Simulation summary

## Al4RhLa in No. 63
DFT (r2SCAN) results
L* (CIELAB colour): 81
redness (a*): -2
b*: 4
metric chroma C*_ab: 5

## GeS (germanium monosulfide) in No. 156
r2SCAN+rVV10 results
calculated band-gap energy: 0.73 eV
lab value: GeS (Pnma): band gap = 1.8 eV (300 K)

## SrCeAlS4 in P21/m
DFT (r2SCAN) results
m*_DOS (electrons): 32 m₀
conduction band effective density of states N_c at room temperature: 4.5e+21 per cm³
energy difference from the first conduction band to the next with the same spin: 0.00 eV
hole density-of-states effective mass: 22 m₀
VB effective density of states at room temperature: 2.6e+21 per cm³
E(VB) − E(VB−1) in the spin channel of the valence-band maximum: 0.04 eV

## PtCa2N2 in No. 139
DFT (r2SCAN) results
T_CW: -551 K

## Na3CoO3 in P-1
r2SCAN+U results
m*_DOS (electrons): 3.3 m₀
conduction band effective density of states N_c at room temperature: 1.5e+20 per cm³
energy difference from the first conduction band to the next with the same spin: 0.05 eV
effective mass (holes): 9.6 m₀
hole density-of-states effective mass: 13 m₀
VB effective density of states at room temperature: 1.1e+21 per cm³

## CoMoTi6 in No. 139
DFT (r2SCAN) results
nearest-neighbour Ti–Co distance: 2.64 Å
nearest-neighbour Ti–Mo distance: 2.64 Å
minimum Ti–Ti interatomic distance: 2.88 Å

## Fe2SrGe2 in No. 12
DFT (r2SCAN) results
volume per atom: 18.7 Å^3/atom

## Y2TeSeS in No. 12
r2SCAN+rVV10 results
nearest-neighbour Y–S distance: 2.73 Å
nearest-neighbour Y–Se distance: 2.74 Å
nearest-neighbour Y–Te distance: 3.11 Å

## Al3Y4 in No. 191
DFT (r2SCAN) results
minimum Y–Y interatomic distance: 2.82 Å
minimum Al–Al interatomic distance: 2.87 Å

## C17H11BrN2 in P-1
r2SCAN+rVV10 results
⟨q_Bader⟩(C): 0.11 e
⟨q_Bader⟩(H): 0.07 e
⟨q_Bader⟩(N): -1.32 e
⟨q_Bader⟩(Br): -0.05 e

## PdLaP in No. 194
DFT (r2SCAN) results
V_zz(La): -1.81 ×10²¹ V/m²
electric field gradient asymmetry η at the lanthanum nucleus: 0.00
magnitude of e²qQ/h at the La site: 9.01 MHz
highest zero-field quadrupole resonance frequency of the La nuclei: 1.93 MHz
V_zz(P): -3.68 ×10²¹ V/m²
electric field gradient asymmetry η at the phosphorus nucleus: 0.00

## Cs3NpF7 in Cm
r2SCAN shifted to the HSE06 gap results
direct absorption onset at α = 1 μm⁻¹: 7.07 eV
calculated absorption onset relative to the band gap: 2.80 eV
direct absorption onset at α = 10 μm⁻¹: 7.37 eV
optical absorption coefficient for vertical transitions at a wavelength of 589 nm: 0.00 per μm
ideal solar cell efficiency η (thickness L = 0.5 μm, direct absorption): 0.0 %

## FeMnKCl6 in No. 149
r2SCAN+U+rVV10 results
V_zz(K): -0.89 ×10²¹ V/m²
electric field gradient asymmetry η at the potassium nucleus: 0.00
magnitude of e²qQ/h at the K site: 1.30 MHz
highest zero-field quadrupole resonance frequency of the K nuclei: 0.649 MHz
V_zz(Mn): 0.58 ×10²¹ V/m²
electric field gradient asymmetry η at the manganese nucleus: 0.00

## NaHg2AcF8 in P2/m
DFT (r2SCAN) results
nearest-neighbour Hg–F distance: 2.21 Å
nearest-neighbour Na–F distance: 2.27 Å
nearest-neighbour Ac–F distance: 2.47 Å

## Pd2IrMg3La3 in No. 189
DFT (r2SCAN) results
L* (CIELAB colour): 76
redness (a*): 11
b*: 5
metric chroma C*_ab: 12

## PtTi3N in No. 63
DFT (r2SCAN) results
electronic density of states N(E_F) with SO coupling: 0.65 per eV per atom
spin-orbit-corrected cohesive energy E_coh: 6.10 eV/atom